DFT-r2SCAN predicts that Tb2Cu2Cd (space group Cmmm) has a calculated density of 8.73 g/cm3, a ΔE vs. competing phases of -19 meV per atom and a Fermi-level density of states of 0.68 per eV per atom. Measurements on HgAl2S4 (Fd-3m) find a density of 4.68 g/cm³ (spinel, metastable high-pressure phase, X-ray density). r²SCAN+rVV10 predicts that spinel HgAl2S4 has a calculated density of 4.68 g/cm3, a ΔE vs. competing phases of -17 meV per atom and a cohesive energy (E_coh) of 3.91 eV atom⁻¹.